DFT results

Within DFT-PBE, CsCl-type FeCo is found to have a density of states within about 0.2 eV of the Fermi level of 0.819 states/eV per atom, a mean Fermi velocity of 3.587 10⁵ m/s, a spin polarisation near the Fermi level of -68.54 % and a largest spin moment on one atom of 2.621 μB. Experimentally, it has an ordered moment of 2.9 μB (for Fe).